Calculated properties

r2SCAN run on O8V3 [Cmmm, #65] finished: calculated density = 3.59 g/cc, ΔE vs. competing phases = 207 meV atom⁻¹, atomization energy per atom = 5.50 eV atom⁻¹, D(EF) = 0.17 per eV per atom
r2SCAN run on ScTc2 [Fd-3m, #227] finished: calculated density = 7.92 g/cc, ΔE vs. competing phases = 35 meV atom⁻¹, D(EF) = 0.91 per eV per atom
r2SCAN+U run on MgVO3 [Pnma] finished: calculated density = 4.30 g/cc, ΔE vs. competing phases = 79 meV atom⁻¹
r2SCAN run on B6Mg2Ti [P6/mmm, #191] finished: calculated density = 3.24 g/cc, ΔE vs. competing phases = 4 meV atom⁻¹, atomization energy per atom = 5.52 eV atom⁻¹, D(EF) = 0.18 per eV per atom
r2SCAN run on Mg2IrTcO6 [P-1] finished: calculated density = 6.85 g/cc, ΔE vs. competing phases = 72 meV atom⁻¹, atomization energy per atom = 5.29 eV atom⁻¹
r2SCAN run on Al3B10Mg3O [R3m, #160] finished: calculated density = 3.07 g/cc, ΔE vs. competing phases = 31 meV atom⁻¹, atomization energy per atom = 5.21 eV atom⁻¹, D(EF) = 0.06 per eV per atom
PBEsol run on Ba2Pd2Au [Cmce] finished: calculated density = 8.98 g/cc, ΔE vs. competing phases = 40 meV atom⁻¹, D(EF) = 0.69 per eV per atom
r2SCAN run on β-tin tungstate finished: calculated density = 6.11 g/cc, ΔE vs. competing phases = 28 meV atom⁻¹, atomization energy per atom = 5.76 eV atom⁻¹
r2SCAN run on La8O3Sn4 [P4mm, #99] finished: calculated density = 6.37 g/cc, ΔE vs. competing phases = 19 meV atom⁻¹, atomization energy per atom = 5.34 eV atom⁻¹, D(EF) = 0.22 per eV per atom
r2SCAN run on MnPtSi [F-43m, #216] finished: calculated density = 9.34 g/cc, ΔE vs. competing phases = 117 meV atom⁻¹, atomization energy per atom = 5.08 eV atom⁻¹, D(EF) = 0.46 per eV per atom
r2SCAN+rVV10 run on B4KN4 [R3m, #160] finished: calculated density = 1.43 g/cc, ΔE vs. competing phases = 53 meV atom⁻¹, atomization energy per atom = 6.23 eV atom⁻¹, D(EF) = 0.10 per eV per atom
r2SCAN+rVV10 run on Ba2HgGe [Fm-3m] finished: calculated density = 6.75 g/cc, ΔE vs. competing phases = 14 meV atom⁻¹, atomization energy per atom = 2.97 eV atom⁻¹, D(EF) = 0.05 per eV per atom
r2SCAN+U+rVV10 run on Cu2F8Si [C2/m, #12] finished: calculated density = 4.02 g/cc, ΔE vs. competing phases = 21 meV atom⁻¹
r2SCAN run on MnNi2S3 [R3m, #160] finished: calculated density = 4.97 g/cc, ΔE vs. competing phases = 21 meV atom⁻¹, atomization energy per atom = 4.24 eV atom⁻¹
r2SCAN run on Tl2MnTeO6 [P-31c] finished: calculated density = 6.54 g/cc, ΔE vs. competing phases = -48 meV atom⁻¹, atomization energy per atom = 4.03 eV atom⁻¹
r2SCAN run on CdO4Sc2 [Pnma, #62] finished: calculated density = 5.41 g/cc, ΔE vs. competing phases = 58 meV atom⁻¹, atomization energy per atom = 5.98 eV atom⁻¹
rev-vdW-DF2 run on F4Li2Mg [R-3m, #166] finished: calculated density = 2.63 g/cc, ΔE vs. competing phases = 75 meV atom⁻¹
r2SCAN run on NORe3 [R-3m, #166] finished: calculated density = 16.49 g/cc, ΔE vs. competing phases = 161 meV atom⁻¹, atomization energy per atom = 6.45 eV atom⁻¹, D(EF) = 0.28 per eV per atom
r2SCAN run on iron diselenide [Pa-3, #205] finished: calculated density = 7.39 g/cc, ΔE vs. competing phases = 52 meV atom⁻¹, atomization energy per atom = 3.51 eV atom⁻¹ [experiment: density = 7.34 g/cm³ (dzharkenite, pyrite type, from X-ray cell)]
r2SCAN+U run on NaNi4O8 [P63/mmc, #194] finished: calculated density = 4.15 g/cc, ΔE vs. competing phases = 55 meV atom⁻¹, D(EF) = 0.18 per eV per atom
r2SCAN+U+rVV10 run on CuO3Tm [Pnma, #62] finished: calculated density = 9.00 g/cc, ΔE vs. competing phases = 54 meV atom⁻¹
r2SCAN+U run on FeO2Tl [R3m, #160] finished: calculated density = 8.95 g/cc, ΔE vs. competing phases = 158 meV atom⁻¹
r2SCAN run on Nb5SiBi2 [I4/mcm] finished: calculated density = 10.00 g/cc, ΔE vs. competing phases = 156 meV atom⁻¹, atomization energy per atom = 5.29 eV atom⁻¹, D(EF) = 0.63 per eV per atom
r2SCAN+rVV10 run on LaInBiSb [P21/m] finished: calculated density = 7.98 g/cc, ΔE vs. competing phases = -3 meV atom⁻¹, atomization energy per atom = 3.84 eV atom⁻¹, D(EF) = 0.25 per eV per atom